{"formula": "Sn2MnAg2F14", "sg": "C2/m, No. 12", "xc": "DFT-r2SCAN", "maximum local spin moment [μ_B]": 4.380}
{"formula": "MnClI", "case": "2D sheet", "xc": "DFT-PBEsol", "remark": "not the ground state", "maximum local spin moment [μ_B]": 4.377}
{"formula": "Mn3B2HfO8", "sg": "Pmc21", "xc": "PBE+U", "maximum local spin moment [μ_B]": 4.640}
{"formula": "CoCs2SiO4", "sg": "Cmc21, No. 36", "case": "spins ferromagnetic", "xc": "DFT-PBEsol", "maximum local spin moment [μ_B]": 2.447}